First-principles data

* SmCo3B2 (P6/mmm): WC electronic density of states near the Fermi level (within about 0.2 eV) 1.918 states/eV per atom, spin polarization near EF 72.34 %, max. atomic spin moment ms 5.361 Bohr magnetons
* CoNi3Sn2 (P-3m1): HSE06 electronic density of states near the Fermi level (within about 0.2 eV) 0.442 states/eV per atom
* TiZrCN (R3m): LDA electronic density of states near the Fermi level (within about 0.2 eV) 0.297 states/eV per atom, average band velocity magnitude at EF 6.660 10⁵ m/s
* Hf3Cu4SiGe (P-6): r²SCAN electronic density of states near the Fermi level (within about 0.2 eV) 0.305 states/eV per atom
* Al4LuPd5 (P4/mmm): HSE06 (remark: doubtful) electronic density of states near the Fermi level (within about 0.2 eV) 0.316 states/eV per atom
* NiAs-type AlAs (P63/mmc), -2% uniaxial strain along [0001]: HSE06 electronic density of states near the Fermi level (within about 0.2 eV) 0.112 states/eV per atom, strain energy per atom 2.910 meV per atom, uniaxial stress (tension positive) -2.975 GPa
* PdY8 (P-62m), -1.6% (0001) biaxial strain: PBEsol electronic density of states near the Fermi level (within about 0.2 eV) 1.209 states/eV per atom, strain energy per atom 3.793 meV per atom, average in-plane stress (σxx + σyy)/2 (tensile > 0) -1.393 GPa
* CoPb (C2/m): r²SCAN electronic density of states near the Fermi level (within about 0.2 eV) 0.722 states/eV per atom
* Ge5Sr2Zn3 (P-4m2): PBEsol (remark: doubtful) electronic density of states near the Fermi level (within about 0.2 eV) 0.338 states/eV per atom
* ordered HfRhGa0.5Al0.5 (P-6m2): HSE06 electronic density of states near the Fermi level (within about 0.2 eV) 0.410 states/eV per atom
* CdF6Ir (R-3): optB86b-vdW electronic density of states near the Fermi level (within about 0.2 eV) 0.865 states/eV per atom, spin polarization near EF -97.04 %, max. atomic spin moment ms 0.697 Bohr magnetons
* BaBi2Ge (Cmcm): v2-sregTM (remark: doubtful) electronic density of states near the Fermi level (within about 0.2 eV) 0.390 states/eV per atom
* CrTe2 (Pnnm), +1% (001) biaxial strain: PBEsol (remark: not the ground state) electronic density of states near the Fermi level (within about 0.2 eV) 0.551 states/eV per atom, max. atomic spin moment ms 2.340 Bohr magnetons, strain energy per atom 2.144 meV per atom, average in-plane stress (σxx + σyy)/2 (tensile > 0) 1.490 GPa
* N4Ti3V (Cmmm), -2.25% (001) biaxial strain: rSCAN electronic density of states near the Fermi level (within about 0.2 eV) 0.454 states/eV per atom
* CaInSi (P63/mmc), P = 2 GPa: PBEsol electronic density of states near the Fermi level (within about 0.2 eV) 0.379 states/eV per atom
* IrLaLu5Se2 (Amm2): PBEsol electronic density of states near the Fermi level (within about 0.2 eV) 0.717 states/eV per atom, G_Hill 32.92 GPa, Hill-averaged Young's modulus 84.59 GPa, polycrystalline Poisson's ratio ν (Hill average) 0.285, polycrystalline longitudinal sound velocity 3.171 km s⁻¹, polycrystalline transverse sound velocity 1.739 km s⁻¹
* SnSb3 (R-3m): SCAN+rVV10 electronic density of states near the Fermi level (within about 0.2 eV) 0.416 states/eV per atom
* GaPdV (P63/mmc): rMS-RPBEl (remark: not the ground state; doubtful) electronic density of states near the Fermi level (within about 0.2 eV) 1.041 states/eV per atom
* ordered AlP0.2As0.8 (R-3m), +1.2% uniaxial deformation along [0001]: MVS electronic density of states near the Fermi level (within about 0.2 eV) 0.250 states/eV per atom
* Bi2CaHg2Na2 (R-3m), -2% (0001) biaxial strain: HSE06 electronic density of states near the Fermi level (within about 0.2 eV) 0.331 states/eV per atom, strain energy per atom 5.216 meV per atom, average in-plane stress (σxx + σyy)/2 (tensile > 0) -1.208 GPa
* InRh2V2 (I4/mmm): HSE12s electronic density of states near the Fermi level (within about 0.2 eV) 0.498 states/eV per atom
* Pd7Cd (Fm-3m), +2.4% biaxial strain in the (110) plane: LDA electronic density of states near the Fermi level (within about 0.2 eV) 1.492 states/eV per atom
* Ni2Se (Cmcm), +2% uniaxial deformation along [001]: r²SCAN electronic density of states near the Fermi level (within about 0.2 eV) 1.042 states/eV per atom
* BeCu4S5 (R3m), -0.5% (11-20) biaxial strain: r²SCAN electronic density of states near the Fermi level (within about 0.2 eV) 0.636 states/eV per atom, strain energy per atom 0.457 meV per atom, average in-plane stress (σxx + σyy)/2 (tensile > 0) -0.724 GPa